{"compound": "α-cristobalite SiO₂(101) with a surface NH₂ density of 4.9 nm⁻²", "system": "etch step (*O)2SiF2 + HF(g) + HF(g) → (*O)SiF3 + *OH + HF(g) (HF breaking the Si-O back bond, with a second HF as the proton's relay; once the site has reacted with 1 HF), in-plane cell area of 1.63 nm²", "method": "r2SCAN+rVV10", "remark": "not checked against measurements; a better way to the gas may need less; the surface is metastable, as it has a lower form", "desorption energy of the gas-phase product [eV]": 0.55}